- Σ = 5 (310) symmetric tilt boundary about [001] in fcc copper decorated with substitutional germanium, coverage of 1 Ge per 0.20 nm² of grain boundary, strained in tension perpendicular to the boundary at 0 K without Poisson contraction, 40-site bicrystal supercell with a smallest lateral dimension of 3.6 Å and boundaries separated by 12 Å: PBEsol (remark: not checked against measurements; usually a few % past an instability) ideal strength in tension, taken as the highest normal stress 14.8 GPa
- wolfram (W) (Im-3m, no. 229), periodically ordered alloy containing 1 Rh_W per 16 W lattice sites, uncharged W15Rh ordered cell, symmetry Pm-3m, pulled along [100] under uniaxial stress: r²SCAN (remark: not checked against measurements; earlier instabilities weren't tested) ideal strength in tension (first peak of the true stress vs. strain curve) 26.0 GPa, engineering tensile strain at peak stress 13.9 %, relative change in theoretical tensile strength σ_th vs. the pure host -19.5 %